Computed values

PBEsol on HSE06 geometries gives a C vacancy (charge +2; 6.9 Å into the 4H-SiC from the interface; nearest its centre are Si at 2.0 Å, Si at 2.0 Å and Si at 2.0 Å) in a stack of heterostructure of SiO2 on 4H-SiC with (11-20) substrate orientation (remark: atoms' shifts narrowly missed their lab check; one small model of the interface) an initial-state Si 2p binding-energy shift caused by the defect (mean over 3 atoms 2.0 Å from the defect's centre) of 1.36 eV, an initial-state Si 2p binding-energy shift caused by the defect (one atom 2.1 Å from the defect's centre) of 1.42 eV, an initial-state C 1s binding-energy shift caused by the defect (mean over 12 atoms 3.1 Å from the defect's centre) of 1.01 eV and an initial-state Si 2p binding-energy shift caused by the defect (one atom 3.2 Å from the defect's centre) of 0.86 eV.